First-principles data

Formula & Symmetry & Theory & Result \\
\hline
LiScTl$_2$ & P4/mmm, No. 123 & DFT (r2SCAN) & unscreened intraband plasma energy 5.46 eV; smallest principal Drude plasma energy ħω_p 4.98 eV; lowest plasmon excitation energy 11.21 eV; negative of the ratio of the real to the imaginary part of the permittivity at 633 nm 0.29; fraction of incident sunlight absorbed by an opaque specimen 37 %; VLT (10 nm film) 20 % \\
Sr2C2At & C2/c & r2SCAN+rVV10 & unscreened intraband plasma energy 2.22 eV; smallest principal Drude plasma energy ħω_p 1.43 eV; lowest plasmon excitation energy 1.80 eV; width of the transparency window above the plasmon 0.07 eV; fraction of incident sunlight absorbed by an opaque specimen 74 %; VLT (10 nm film) 76 % \\
Ca$_2$Pt$_6$As & C2/m, No. 12 & DFT (r2SCAN) & unscreened intraband plasma energy 4.01 eV; smallest principal Drude plasma energy ħω_p 3.48 eV; lowest plasmon excitation energy 12.18 eV; negative of the ratio of the real to the imaginary part of the permittivity at 633 nm 0.37; fraction of incident sunlight absorbed by an opaque specimen 39 %; VLT (10 nm film) 27 % \\
Rh$_2$CuGe & P4/mmm, No. 123 & DFT (r2SCAN) & unscreened intraband plasma energy 3.74 eV; smallest principal Drude plasma energy ħω_p 3.47 eV; lowest plasmon excitation energy 19.75 eV; fraction of incident sunlight absorbed by an opaque specimen 45 %; VLT (10 nm film) 22 %; hyperbolic bandwidth 0.00 eV \\
Y$_8$Rh$_3$Pt$_2$ & Cmmm, No. 65 & DFT (r2SCAN) & unscreened intraband plasma energy 3.41 eV; smallest principal Drude plasma energy ħω_p 3.02 eV; lowest plasmon excitation energy 11.43 eV; negative of the ratio of the real to the imaginary part of the permittivity at 633 nm 0.28; fraction of incident sunlight absorbed by an opaque specimen 46 %; VLT (10 nm film) 38 % \\
HfTiSbP & P6$_3$mc, No. 186 & DFT (r2SCAN) & unscreened intraband plasma energy 2.34 eV; smallest principal Drude plasma energy ħω_p 2.19 eV; lowest plasmon excitation energy 18.91 eV; fraction of incident sunlight absorbed by an opaque specimen 48 %; VLT (10 nm film) 27 %; hyperbolic bandwidth 0.00 eV \\
RhPd$_6$Pt & P4/mmm, No. 123 & DFT (r2SCAN) & unscreened intraband plasma energy 6.06 eV; smallest principal Drude plasma energy ħω_p 5.69 eV; lowest plasmon excitation energy 7.85 eV; negative of the ratio of the real to the imaginary part of the permittivity at 633 nm 0.91; fraction of incident sunlight absorbed by an opaque specimen 23 %; VLT (10 nm film) 19 % \\
Ti$_8$PdCu$_3$ & P4/mmm, No. 123 & DFT (r2SCAN) & unscreened intraband plasma energy 3.00 eV; smallest principal Drude plasma energy ħω_p 1.99 eV; lowest plasmon excitation energy 14.50 eV; negative of the ratio of the real to the imaginary part of the permittivity at 633 nm 0.10; fraction of incident sunlight absorbed by an opaque specimen 40 %; VLT (10 nm film) 16 % \\